[binary-encounter-Bethe (BEB) theory on G0W0 levels//ωB97X-D3(BJ)] gaseous As(OEt)3, name: triethoxyarsine (remark: this method missed its lab check): maximum total ionisation cross section by electron impact = 26.5 Å²
[binary-encounter-Bethe (BEB) theory on G0W0 levels//ωB97X-D3(BJ)] gaseous Si2Br6, name: hexabromodisilane (remark: this method missed its lab check): maximum total ionisation cross section by electron impact = 31.0 Å²
[binary-encounter-Bethe (BEB) theory on G0W0 levels//ωB97X-D3(BJ)] gaseous AlMe2(acac), name: (acetylacetonato)dimethylaluminium (remark: this method missed its lab check): maximum total ionisation cross section by electron impact = 24.9 Å²
[binary-encounter-Bethe (BEB) theory on G0W0 levels//ωB97X-D3(BJ)] gaseous Mn(allyl)2, name: bis(allyl)manganese (remark: not checked against measurements; a ground state's spin is unsure): maximum total ionisation cross section by electron impact = 21.4 Å², electron energy at the ionization cross section maximum = 74 eV
[binary-encounter-Bethe (BEB) theory on Hartree-Fock orbitals with an ωB97M-V threshold] gaseous GaHBr2, name: dibromohydridogallium (remark: this method missed its lab check): maximum total ionisation cross section by electron impact = 10.9 Å²
[binary-encounter-Bethe (BEB) theory on G0W0 levels//ωB97X-D3(BJ)] gaseous SnBr4, name: tin tetrabromide (remark: this method missed its lab check): maximum total ionisation cross section by electron impact = 20.1 Å²
[binary-encounter-Bethe (BEB) theory on G0W0 levels//ωB97X-D3(BJ)] gaseous RuHF3, name: trifluorohydridoruthenium (remark: not checked against measurements; a ground state's spin is unsure): maximum total ionisation cross section by electron impact = 9.04 Å², electron energy at the ionization cross section maximum = 104 eV
[binary-encounter-Bethe (BEB) theory on Hartree-Fock orbitals with an ωB97M-V threshold] gaseous S(OEt)2, name: diethoxosulfur (remark: this method missed its lab check): maximum total ionisation cross section by electron impact = 16.5 Å²
[binary-encounter-Bethe (BEB) theory on G0W0 levels//ωB97X-D3(BJ)] gaseous ZrHCl, name: chlorohydridozirconium (remark: not checked against measurements): maximum total ionisation cross section by electron impact = 10.1 Å², electron energy at the ionization cross section maximum = 59 eV
[binary-encounter-Bethe (BEB) theory on Hartree-Fock orbitals with an ωB97M-V threshold] gaseous SiF2(OSiMe3), name: difluoro(trimethylsiloxo)silicon (remark: this method missed its lab check): maximum total ionisation cross section by electron impact = 16.3 Å²
[binary-encounter-Bethe (BEB) theory on Hartree-Fock orbitals with an ωB97M-V threshold] gaseous Al(SiH3)Cl2, name: dichloro(silyl)aluminium (remark: this method missed its lab check): maximum total ionisation cross section by electron impact = 13.1 Å²
[binary-encounter-Bethe (BEB) theory on G0W0 levels//ωB97X-D3(BJ)] gaseous TiF3Cl, name: chlorotrifluorotitanium (remark: not checked against measurements): maximum total ionisation cross section by electron impact = 9.59 Å², electron energy at the ionization cross section maximum = 98 eV
[binary-encounter-Bethe (BEB) theory on G0W0 levels//ωB97X-D3(BJ)] gaseous Rh(OH)2, name: dihydroxorhodium (remark: not checked against measurements): maximum total ionisation cross section by electron impact = 10.5 Å², electron energy at the ionization cross section maximum = 85 eV
[binary-encounter-Bethe (BEB) theory on G0W0 levels//ωB97X-D3(BJ)] gaseous FeF2, name: iron difluoride (remark: not checked against measurements): maximum total ionisation cross section by electron impact = 6.03 Å², electron energy at the ionization cross section maximum = 118 eV
[binary-encounter-Bethe (BEB) theory on G0W0 levels//ωB97X-D3(BJ)] gaseous MoCl3(OMe), name: trichloro(methoxo)molybdenum (remark: not checked against measurements): maximum total ionisation cross section by electron impact = 19.9 Å², electron energy at the ionization cross section maximum = 73 eV
[binary-encounter-Bethe (BEB) theory on G0W0 levels//ωB97X-D3(BJ)] gaseous As2H4, name: diarsane (remark: this method missed its lab check): maximum total ionisation cross section by electron impact = 10.4 Å²